DFT results

GeH2(SiH3)–SiH3 + H2O (aqueous Ge–Si cleavage, SiGe cluster model), 1 extra explicit H2O, pure water with no added etchant, direct, adduct-free; PBE0-D3(BJ)/SMD//B3LYP-D4 (remark: this method missed its lab check; the change with temperature is unreliable; ωB97M-V's barriers for Ge and SiGe are far above those from measured etch rates); log₁₀(k_TST/s⁻¹) per bond (pure H₂O, 80 °C): -17.9; log₁₀(k_TST/s⁻¹) per bond (pure H₂O, 160 °C): -13.3
aqueous Ta–N bond scission via acid hydrolysis with H3O⁺ in a TaO(OH)2-NHTaO(OH)2 cluster representing the oxidized surface of tantalum nitride, reactants plus 3 explicit H2O, etchant conc. 1 M, hydrolysis route; ωB97M-V/C-PCM//B3LYP-D4 (remark: this method missed its lab check; the change with temperature is unreliable; the metal has fewer neighbors than in many solids, so may react far more easily than its film; the metal may hold too few waters; ωB97M-V's barriers on metals are below measured ones; forms with a further bridge, which can be much lower, were left out); log₁₀(k_TST/s⁻¹) per bond (80 °C, [etchant] = 1 M): 3.2; log₁₀(k_TST/s⁻¹) per bond (160 °C, [etchant] = 1 M): 4.9
cleavage of the Ge–Ge bond in GeH2(GeH3)-GeH3 (Ge cluster model) by HF in aqueous solution, extra explicit H2O: 4, etchant: 1 mol/L, pathway: direct, no adduct; r²SCAN-D4/SMD//B3LYP-D4 (remark: this method missed its lab check; the change with temperature is unreliable; a structure keeps a stray imaginary mode; ωB97M-V's barriers for Ge and SiGe are far above those from measured etch rates); log₁₀(k_TST/s⁻¹) per bond (80 °C, [etchant] = 1 M): -10.2
the aqueous cleavage of the Si-O bond of Si(OH)3-OB(OH)3⁻ (a cluster model of borosilicate glass) by H3PO4 with H3O⁺, 3 further explicit waters, etchant at 1 mol/L, its parts already together, associative path; ωB97M-V/C-PCM//B3LYP-D4 (remark: this method missed its lab check; the change with temperature is unreliable); log10 of the pseudo-first-order Eyring rate constant per bond in s⁻¹ at 80 °C and 1 mol/L preassociated etchant: 4.3; log10 of the pseudo-first-order Eyring rate constant per bond in s⁻¹ at 160 °C and 1 mol/L preassociated etchant: 5.7